gaseous TaCl4(OCH2CF3) (name: tetrachloro(2,2,2-trifluoroethoxo)tantalum) was studied in G0W0@ωB97X-D3(BJ)//ωB97X-D3(BJ) (remark: not checked against measurements), where its binding energy of occupied level 25 (counted from the highest, with levels of like energy grouped) equals 32.2 eV, its binding energy of occupied level 26 (counted from the highest, with levels of like energy grouped) equals 38.5 eV and its binding energy of occupied level 27 (counted from the highest, with levels of like energy grouped) equals 41.3 eV.
Within G0W0@ωB97X-D3(BJ)//ωB97X-D3(BJ), gaseous InMe(acac) (name: (acetylacetonato)(methyl)indium) (remark: not checked against measurements) is found to have a binding energy of occupied level 25 (counted from the highest, with levels of like energy grouped) of 24.7 eV and a binding energy of occupied level 26 (counted from the highest, with levels of like energy grouped) of 31.4 eV.